Calculated properties

Within scalar-relativistic Hartree-Fock, an isolated system of one neutral beryllium atom and one neutral iodine atom (classical trajectories on the repulsive branch of the lowest potential curve found, at the stated c.m. energy) (remark: not checked against measurements) is found to have a transport cross section at 100 eV of 2.76 Å², a transport cross section at 300 eV of 1.44 Å² and a transport cross section at 1000 eV of 0.629 Å². an isolated system of one neutral aluminum atom and one neutral silver atom (classical trajectories on the repulsive branch of the lowest potential curve found, at the stated c.m. energy) was studied in scalar-relativistic r²SCAN (remark: not checked against measurements), where its transport cross section at 100 eV equals 3.65 Å², its transport cross section at 300 eV equals 2.25 Å², its transport cross section at 1000 eV equals 1.12 Å² and its transport cross section at 3000 eV equals 0.536 Å². Within scalar-relativistic Hartree-Fock, an isolated pair of neutral S and Rb atoms (lowest electronic state found, classical scattering by the repulsive part of the potential, by centre-of-mass energy) (remark: not checked against measurements) is found to have a transport cross section at 100 eV of 4.14 Å², a transport cross section at 300 eV of 2.41 Å², a transport cross section at 1000 eV of 1.13 Å² and a transport cross section at 3000 eV of 0.535 Å². an isolated system of one neutral gallium atom and one neutral rhenium atom (classical trajectories on the repulsive branch of the lowest potential curve found, at the stated c.m. energy) was studied in scalar-relativistic PBE0 (remark: not checked against measurements), where its transport cross section at 100 eV equals 4.54 Å², its transport cross section at 300 eV equals 2.89 Å², its transport cross section at 1000 eV equals 1.65 Å² and its transport cross section at 3000 eV equals 0.930 Å². Within scalar-relativistic CCSD(T), an isolated system of one neutral neon atom and one neutral mercury atom (classical trajectories on the repulsive branch of the lowest potential curve found, at the stated c.m. energy) (remark: not checked against measurements) is found to have a transport cross section at 100 eV of 3.74 Å², a transport cross section at 300 eV of 2.22 Å², a transport cross section at 1000 eV of 1.13 Å² and a transport cross section at 3000 eV of 0.558 Å². Within scalar-relativistic LDA, an isolated pair of neutral P and La atoms (lowest electronic state found, classical scattering by the repulsive part of the potential, by centre-of-mass energy) (remark: not checked against measurements) is found to have a transport cross section at 100 eV of 4.51 Å², a transport cross section at 300 eV of 2.67 Å², a transport cross section at 1000 eV of 1.31 Å² and a transport cross section at 3000 eV of 0.629 Å². Within scalar-relativistic ωB97M-V, an isolated system of one neutral arsenic atom and one neutral mercury atom (classical trajectories on the repulsive branch of the lowest potential curve found, at the stated c.m. energy) (remark: not checked against measurements) is found to have a transport cross section at 100 eV of 4.90 Å², a transport cross section at 300 eV of 3.21 Å², a transport cross section at 1000 eV of 1.83 Å² and a transport cross section at 3000 eV of 1.01 Å². Within scalar-relativistic CCSD(T), an isolated system of one neutral vanadium atom and one neutral nickel atom (classical trajectories on the repulsive branch of the lowest potential curve found, at the stated c.m. energy) (remark: not checked against measurements; less sure, as one determinant describes the pair poorly) is found to have a transport cross section at 100 eV of 3.00 Å², a transport cross section at 300 eV of 1.87 Å², a transport cross section at 1000 eV of 1.01 Å² and a transport cross section at 3000 eV of 0.531 Å². Within scalar-relativistic LDA, an isolated system of one neutral sulfur atom and one neutral indium atom (classical trajectories on the repulsive branch of the lowest potential curve found, at the stated c.m. energy) (remark: not checked against measurements; the basis may hold a barely bound electron too tightly) is found to have a transport cross section at 3000 eV of 0.620 Å².